Simulation summary

Ru4IrNiAl4 (P4mm, No. 99), neutral nickel antisite on the iridium site, 40-atom cell, from the pure elements by DFT-PBEsol -> ΔE_f 0.1 eV
Zn3GaAlN4 (Cc, No. 9), neutral zinc antisite on the gallium site, 36-atom cell, from the pure elements by r2SCAN+rVV10 -> ΔE_f 2.0 eV
V7Pd (I4/mmm, No. 139), neutral vanadium vacancy (next to 4 Pd and 10 V), 32-atom cell, V-rich by DFT-PBEsol -> ΔE_f 2.5 eV
InGa4BP6 (P1, No. 1), neutral phosphorus vacancy (site 4 of 6), 24-atom cell, from the pure elements by DFT (LDA) (remark: doubtful: it includes the strain energy of another functional's geometry) -> ΔE_f 2.6 eV
Fr2KCdF6 (I4/m, No. 87), neutral fluorine vacancy (site 2 of 2), 30-atom cell, from the pure elements by SG4 (remark: doubtful: it includes the strain energy of another functional's geometry) -> ΔE_f 0.5 eV
CaPd6Cu6 (C2/m), neutral Cu vacancy (site 2 of 2), 26-atom cell, from the pure elements by r2SCAN+SOC (remark: doubtful: it includes the strain energy of another functional's geometry) -> ΔE_f 1.3 eV
Zn3Ga5 (R-3m, No. 166), neutral gallium vacancy (next to 2 Ga and 4 Zn), 32-atom cell, Ga-rich by DFT (r2SCAN) (remark: doubtful) -> ΔE_f 0.0 eV
YMnCo4 (F-43m), neutral Co-on-Y antisite, 24-atom cell, from the pure elements by DFT-PBEsol -> ΔE_f 1.8 eV
K2SrZn2S4 (C2/m, No. 12), neutral strontium interstitial, 27-atom cell, from the pure elements by DFT (r2SCAN) -> ΔE_f 0.6 eV
Ta2Mo3S10, neutral sulfur vacancy (site 1 of 5) in a sheet, 30-atom cell, from the pure elements by optB88-vdW (remark: doubtful: it includes the strain energy of another functional's geometry) -> ΔE_f 3.0 eV
HfMoN2 (P-6m2, No. 187), neutral molybdenum antisite on the nitrogen site (next to 2 Hf and 3 Mo), 32-atom cell, from the pure elements by DFT (r2SCAN) -> ΔE_f 5.5 eV
Ca2PdNi3As4 (P-4m2, No. 115), neutral nickel vacancy (4-fold site), 30-atom cell, from the pure elements by DFT-PBEsol -> ΔE_f 0.7 eV
RuAg2Zn5 (Fmmm, No. 69), neutral ruthenium vacancy, 32-atom cell, from the pure elements by DFT-PBEsol -> ΔE_f 0.8 eV
ZnCrPO5 (P-1, No. 2), neutral oxygen vacancy (site 1 of 3), 32-atom cell, from the pure elements by DFT-PBEsol -> ΔE_f 4.3 eV
In6Al2P5As3 (P1), neutral As vacancy (next to 1 Al and 3 In), 32-atom cell, from the pure elements by PET-OMat-S (machine-learned potential) -> ΔE_f 2.4 eV
Y8NSe3S3 (R-3m, No. 166), neutral selenium vacancy, 30-atom cell, from the pure elements by DFT (r2SCAN) -> ΔE_f 4.3 eV
Ti2Si3C5 (Imm2, No. 44), neutral carbon vacancy (next to 1 Si and 3 Ti), 50-atom cell, from the pure elements by PET-MAD-S 1.6 (machine-learned potential) -> ΔE_f 1.7 eV
Hf2TaMoSi2 (Pmn21), neutral Si vacancy (next to 5 Hf, 1 Mo and 3 Ta), 24-atom cell, from the pure elements by SCAN+rVV10 (remark: doubtful: it includes the strain energy of another functional's geometry) -> ΔE_f 4.4 eV
Hf3SSeTe4 (P3m1, No. 156), neutral hafnium vacancy (next to 3 S), 36-atom cell, from the pure elements by rVV10 (remark: doubtful: the cell, or its vacuum, may be too small for this result) -> ΔE_f 4.2 eV
SrAg4Ge2 (P2/m, No. 10), neutral silver interstitial, 28-atom cell, from the pure elements by DFT-PBEsol -> ΔE_f 1.7 eV
AuAlS2 (P2/c, No. 13), neutral aluminum antisite on the gold site, 32-atom cell, from the pure elements by r2SCAN+D3(BJ)-ATM (remark: doubtful: it includes the strain energy of another functional's geometry) -> ΔE_f 0.7 eV
Sr4Nb3O10 (I4/mmm), neutral Sr vacancy (12-fold site), 34-atom cell, from the pure elements by PET-OMAD-S (machine-learned potential) -> ΔE_f 2.2 eV
MgZr4Cu (P4/mmm, No. 123), neutral zirconium antisite on the copper site, 24-atom cell, from the pure elements by PET-OMat-S (machine-learned potential) -> ΔE_f 1.4 eV
CaNi4Sb2 (P4_2/mnm, No. 136), neutral nickel vacancy, 28-atom cell, from the pure elements by DFT (r2SCAN) -> ΔE_f 0.7 eV